Computed values

HSE06 gives Te on Sb's site in wurtzite InSb (space group P63mc) a trap level E<sub>t</sub> − E<sub>v</sub> (1+/0) of 0.37 eV and a donor ionization energy (1+/0) of 0.00 eV. As measured, InSb (F-43m) has a defect level below the conduction band of 0.6 meV (for Te, shallow donor) and a defect level below the conduction band of 0.6 meV (for Te, donor).
r2SCAN predicts that a hexagonal CrB<sub>2</sub>(10-12) slab (space group P6<sub>3</sub>/mmc) (Cr termination above B) has a surface energy of 2.7 J m-2.